Calculated properties

compound	symmetry	theory	electronic density of states near the Fermi level (within about 0.2 eV) [states/eV per atom]
Ti2N	P-31m	rMS-RPBEl	0.796